First-principles data

tetragonal zirconium nickel silicide ZrNi2Si2 (space group I4/mmm, #139), Co(Si), 1 in 10
functional: BEEF-vdW
substitution energy: 2.04 eV

tetragonal intermetallic CrPt6In (space group P4/mmm, #123), Sn(In), 1 in 4
functional: MACE-MPA-0 (machine-learned potential)
substitution energy: 0.10 eV

rhombohedral magnesium rhodium bismuth oxide MgRh2BiO6 (space group R3, #146), N(O) (3-fold site), 1 in 24
functional: r²SCAN+rVV10
substitution energy: 3.07 eV

tetragonal intermetallic Mn3Fe6PdNi2 (space group P4mm, #99), Co(Ni) (next to 8 Fe and 4 Mn), 1 in 8
functional: GGA-PBEsol
remark: doubtful
substitution energy: 0.08 eV

tetragonal intermetallic MgZr6Al (space group P4/mmm, #123), Sn(Al), 1 in 4
functional: GGA-PBEsol
substitution energy: -0.54 eV

chalcopyrite copper aluminum ditelluride, W(Cu), 1 in 8
functional: GGA-PBEsol
substitution energy: 4.87 eV

orthorhombic scandium digermanide (space group Cmcm, #63), Ga(Ge) (next to 2 Ge and 6 Sc), 1 in 36
functional: PET-OMat-S (machine-learned potential)
substitution energy: 0.31 eV

chalcopyrite AgGaS2 (space group I-42d), Se substituting for Ag, 1 in 8
functional: r²SCAN
substitution energy: 2.20 eV

rhombohedral GeSi11C2 (space group R3m, #160), O(C) (site 1 of 2), 1 in 6
functional: r²SCAN
substitution energy: -4.21 eV

trigonal intermetallic Pt2Al3 (space group P-3m1, #164), Nb(Al) (6-fold site), 1 in 18
functional: MACE-MPA-0 (machine-learned potential)
substitution energy: 2.26 eV

monoclinic CdCu2GeS3Te (space group Cm, #8), P(S) (site 1 of 2), 1 in 12
functional: vdW-DF2
remark: doubtful: it includes the strain energy of another functional's geometry
substitution energy: 1.06 eV

hexagonal zirconium molybdenum nitride ZrMoN2 (space group P-6m2, #187), S(N) (next to 3 Mo and 2 Zr), 1 in 16
functional: GGA-PBEsol
substitution energy: 1.09 eV